First-principles data

With r2SCAN meta-GGA, we obtain for zinc thioaluminate (ZnAl2S4) [I-4] a calculated smallest direct gap of 3.75 eV.
With DFT (PBEsol), we obtain for CaRu2 [P63/mmc] a ρ_calc of 7.84 g/cm3 and a density of states at the Fermi energy of 1.16 per eV per atom.
With r2SCAN meta-GGA, we obtain for Ta2Os2Ga [R-3m] a ρ_calc of 17.44 g/cm3, an E_coh per atom of 7.33 eV atom⁻¹ and a density of states at the Fermi energy of 0.29 per eV per atom.
Calculations on beryllium tetrafluoroborate (Be(BF4)2) [P-4] with HSE06 hybrid DFT yield a calculated smallest direct gap of 10.97 eV.